Calculated properties

loss of Br⁻ from SiOFBr on gas-phase electron attachment to leave neutral SiOF by ωB97M-V//ωB97X-D3(BJ) (remark: not checked against measurements) -> 0 K thermochemical threshold energy 0.39 eV
dissociative electron attachment to gas-phase FeH(CO) producing FeH⁻ and CO by B2GP-PLYP-D3(BJ)//ωB97X-D3(BJ) (remark: not checked against measurements; spin-contaminated) -> 0 K thermochemical threshold energy 1.08 eV
Ir (iridium) (Fm-3m) by PBEsol on rescaled r2SCAN geometries (remark: not checked against measurements) -> area-normalized bulk ballistic conductance G_bal/A along [011] at 300 K 2.04 ×10¹⁵ S/m²
two-atom system of uncharged Ge and La in free space, lowest electronic state found, classical scattering by the repulsive part of the potential, by centre-of-mass energy by scalar-relativistic LDA (remark: not checked against measurements) -> diffusion cross-section Q⁽¹⁾ at E = 100 eV 4.97 Å², diffusion cross-section Q⁽¹⁾ at E = 300 eV 3.08 Å², diffusion cross-section Q⁽¹⁾ at E = 1000 eV 1.70 Å², diffusion cross-section Q⁽¹⁾ at E = 3000 eV 0.898 Å²
Ta_Ti at the 180° (100) domain wall in tetragonal BaTiO3, with a and b clamped to SrTiO3, charge +1, defect at (0.5, 0.5, 0.5) of the non-polar parent's cell, one defect per 65 Å² of wall, wall moving held flat by r2SCAN+rVV10 (remark: not checked against measurements; uncorrected for its images' field, which can attract the wall) -> barrier to the wall stepping through the defect in the more favourable direction 0.199 eV, E_a for the wall step through the defect, harder direction 0.199 eV, overall activation energy for the domain wall to cross the defect, easier direction 0.303 eV, overall energy barrier for the domain wall to pass the defect, harder direction 0.303 eV
the reaction cyclo[CH2CH2CH2CH2CH2CH2]* → cyclo[CH2CH2CH2CH2CH2CH]* + H* on Ni(111) by optB88-vdW//rev-vdW-DF2 (remark: the same calculation in rev-vdW-DF2 missed its lab check) -> energy barrier for the surface reaction from the adsorbed initial state 0.83 eV, transition-state level on the energy profile, with the gas-phase reactant as zero 0.11 eV
non-crystalline SiO2 with 4.1 surface OH groups per square nanometer, TaCl5 adsorbed on a full inhibitor layer of (dimethylamino)trimethylsilane (bound by SiMe3(NMe2) + H* → SiC3H9* + C2H7N; 2.8 per nm²), less one molecule per cell,, 1.45 nm² cell by transition-state theory on rev-vdW-DF2//r2SCAN+rVV10 (remark: not checked against measurements; one patch of a glass that a learned potential made; the slab has a lower form; with estimated vibrations) -> Arrhenius parameter E_a of molecular desorption at 400 °C 0.62 eV, common logarithm of k_des in s⁻¹ for the molecularly adsorbed species leaving intact at 250 °C 11.5, common logarithm of k_des in s⁻¹ for the molecularly adsorbed species leaving intact at 400 °C 12.9
reaction Rh(acac)(CO)2* → Rh(acac)(CO)* + CO* on Rh(111) precovered with 10.2 O per nm², 1.57 nm² cell, acac: acetylacetonate by harmonic transition-state theory on rev-vdW-DF2 (remark: this method missed its lab check on clean surfaces' barriers; any barrier to entering the layer is left out; DFT didn't follow the whole path; may be too fast, as any rise to the separated fragments isn't counted) -> log10 γ (reaction probability per gas-phase collision with the surface, no blocking by the layer, 300 °C) -0.1
amorphous indium-zinc oxide (1:3 In:Zn), O atom (neighbours Zn at 1.99 Å (which has 3 O), Zn at 2.02 Å (4 O), In at 2.13 Å (6 O), In at 2.30 Å (6 O)), defect-free, quenched sample 4, 1 eV broadening, energy scale calibrated to ZnO's measured peak by r2SCAN with half a core hole (remark: such values missed their lab check; a learned potential made the glass) -> photon energy at which the O K-edge absorption cross section first reaches 0.25 Mb 531.79 eV, center of gravity of the O K-edge absorption from 528 to 548 eV 538.37 eV, O K-edge XAS peak position (1st of 2 peaks) 534.4 eV, photon energy of O K-edge absorption peak 2 of 2 539.3 eV
GaAs (F-43m) with Te on 1.56% of the As sites (3.4×10²⁰ cm⁻³), periodic array of neutral dopants, at the undoped r2SCAN lattice, no spin-orbit coupling by TASK on r2SCAN geometries (remark: not checked against measurements; the sampled k-points may miss some valleys) -> Fermi level position above the CBM (pristine host, same electron density, compensating jellium) 0.538 eV
gaseous Mo(O)Et⁻, triplet, anion of: ethyloxomolybdenum by ωB97X-D3(BJ) (remark: a ground state's spin is unsure) -> ZPE 1.776 eV
otherwise H-covered Si(001)-2×1, reaction SiH2Cl2(g) → SiHCl2* + H* (dissociative adsorption) at the two atoms of one dimer (bare Ge and bare Ge), 2.36 nm² cell by transition-state theory on rev-vdW-DF2//r2SCAN+rVV10 (remark: r2SCAN+rVV10 missed its lab check on barriers) -> log₁₀ of the rate of crossing the barrier from the gas, per free site, in s⁻¹, at p = 1 Torr and T = 400 °C -0.4, log₁₀ of the rate of crossing the barrier from the gas, per free site, in s⁻¹, at p = 1 Torr and T = 600 °C 0.0, log₁₀ of the rate of crossing the barrier from the gas, per free site, in s⁻¹, at p = 1 Torr and T = 800 °C 0.3, log₁₀ of the rate of crossing the barrier from the gas, per free site, in s⁻¹, at p = 1 Torr and T = 1000 °C 0.6, log10 of the rate coefficient in s⁻¹ for crossing the barrier out of the adsorbed state at 400 °C 7.9, log10 of the rate coefficient in s⁻¹ for crossing the barrier out of the adsorbed state at 600 °C 8.8
bare Mo(110), reaction GaMe3 → GaMe2* + Me* (GaMe3 = trimethylgallium) at a full inhibitor layer of butanethiol (bound by BuSH → C4H9S* + ½ H2; 5.9 per nm²), 1.54 nm² cell by r2SCAN+rVV10 (remark: not checked against measurements; the inhibitors move aside, over an unknown barrier) -> ΔE_rxn (separated reactants → adsorbed products) 1.19 eV
amorphous In-Ga-Zn-O (In:Ga:Zn = 2:1:3), Ga atom (bonded to 4 O at 1.85 to 1.86 Å), defect-free, quenched sample 1 by LAK on r2SCAN geometries (remark: such values missed their lab check; a learned potential made the glass) -> gallium-71 quadrupolar coupling C_Q -5.5 MHz
amorphous InGaZnO4 cooled from the melt at 3 K/ps, O atom (bonded to 1 In and 2 Ga at 1.83 to 2.11 Å), defect-free, quenched sample 8 by LAK on r2SCAN geometries (remark: such values missed their lab check; a learned potential made the glass; the sign means little, as η is near 1) -> ¹⁷O quadrupolar coupling constant C_Q -3.76 MHz
Mo2C (molybdenum hemicarbide) (Pbcn), Ni_{C} by RPBE on r2SCAN geometries (remark: not checked against measurements) -> solution energy of Ni relative to bulk Ni and diamond 3.80 eV
asymmetric 14.6° tilt grain boundary about [0001], (5 -9 4 0)/(1 -3 2 0) in hcp Ru by PBEsol + Landauer transport (remark: the same calculation in r2SCAN missed its lab check) -> areal resistance 0.451 fΩ m², average reflection probability R for electrons incident from the (5 -9 4 0) grain 39.0 %, average reflection probability R for electrons incident from the (1 -3 2 0) grain 40.2 %, Landauer conductance per unit area 0.8784 ×10¹⁵ S/m²
gas-phase VO(OH)2⁺ production via e⁻ + VO(OH)3 → VO(OH)2⁺ + OH + 2e⁻ by r2SCAN-D4//ωB97X-D3(BJ) (remark: not checked against measurements) -> 0 K thermochemical threshold energy 12.85 eV
Si(110) with an adlayer of H, band of the Si-H stretch of SiH bonded to Ge and two Si (2 modes per cell) at the reacting site before the step H* + H* → H2(g) (at two bonded surface atoms (Si-H and Ge-H)), 1.3 nm² cell by PBEsol (remark: not checked against measurements; rough, from few k-points) -> sum of the two in-plane components of the infrared intensity per cell 130 km/mol
amorphous indium-zinc oxide (1:2 In:Zn), O atom (neighbours Zn at 1.99 Å (which has 4 O), In at 2.09 Å (5 O), In at 2.18 Å (6 O)), defect-free, quenched sample 1 by HSE06 ΔSCF on r2SCAN geometries (remark: not checked against measurements; a learned potential made the glass) -> O 1s binding energy relative to the average for oxygen in the defect-free film -0.41 eV
Al0.75Sc0.25N (wurtzite), Mg content 2.08% and Si content 2.08% of cation sites, stress-free, one quasi-random Al34Sc12SiMgN48 cell, single domain by r2SCAN (remark: not checked against measurements) -> piezoelectric stress coefficient e33 2.10 C/m2, piezoelectric stress coefficient e31 -0.67 C/m2, piezoelectric stress coefficient e15 -0.27 C/m2, e31,f -1.71 C/m2
freestanding (001)-oriented ZrO2 thin film 6 cation layers thick, cut from the ferroelectric orthorhombic Pca2_1 phase, polar axis c, with 1 × (F⁻ added on the positive face and H⁺ added on the negative face) per 27 Å² cell by PBEsol on r2SCAN+rVV10 geometries (remark: not checked against measurements; rough, as the bare film leaves this phase) -> ΔE per surface charge pair added by HF uptake, vs. the bare slab (negative if favorable) -1.621 eV
SiI2N(C(CH3)(NCH(CH3)2))(CH(CH3)2)* → SiIN(C(CH3)(NCH(CH3)2))(CH(CH3)2)* + I* on the Ni-terminated δ-Ni2Si(100) surface (axes b < a < c) by harmonic transition-state theory on rev-vdW-DF2 (remark: this method missed its lab check on barriers) -> log10(k_1/s⁻¹), forward step, T = 200 °C 9.9, log10(k_1/s⁻¹), forward step, T = 300 °C 10.3, log10(k_1/s⁻¹), forward step, T = 400 °C 10.6, common logarithm of the rate constant of the back reaction in s⁻¹ per site, at 300 °C and unit coverages -0.3
PdAl (P213), (110) surface, outer planes as cut: Pd/Pd/AlPd/Al at depths of 0.0/0.3/1.0/1.7 Å by rev-vdW-DF2 (remark: not checked against measurements) -> workfunction 4.7 eV